First-principles data

- 3R-MoSe2 (R3m): r²SCAN mean optical dielectric constant 13.00, average static dielectric constant 13.3, average polar optical phonon energy ħω_po 37 meV, average phonon energy 25 meV; vs expt.: MoSe2 (2H, P63/mmc): electronic permittivity 17.1 (in the basal plane, infrared reflectivity); MoSe2 (P63/mmc): static permittivity 20 (in the basal plane)
- CdZnO2 (Pmn21): r²SCAN mean optical dielectric constant 6.35
- Mg3Yb4H14 (P-62m): r²SCAN mean optical dielectric constant 8.76
- tungsten(VI) oxide (WO3) (Pbcm): r²SCAN mean optical dielectric constant 5.15; vs expt.: WO3 (P21/c): electronic permittivity 5 (300 K)
- monoclinic copper germanium sulfide: r²SCAN mean optical dielectric constant 11.50
- InZnAsSe (R3m): r2SCAN+rVV10 and r2SCAN mean optical dielectric constant 9.00
- Cd4TeSe3 (R3m): r2SCAN+rVV10 and r2SCAN mean optical dielectric constant 6.95
- Cd2Hg2MgTe5 (I-4m2): r2SCAN+rVV10 and r2SCAN mean optical dielectric constant 8.81
- MgTiNi2Bi2 (I-42d): r²SCAN mean optical dielectric constant 26.33
- strontium orthoborate (Sr3(BO3)2) (R-3c): r²SCAN mean optical dielectric constant 2.90, average static dielectric constant 9.5, average polar optical phonon energy ħω_po 52 meV, average phonon energy 55 meV
- AgCuCdSiSe4 (I-4): r²SCAN mean optical dielectric constant 8.09
- Cs3(BH4)(B12H12) (P23): r²SCAN mean optical dielectric constant 2.37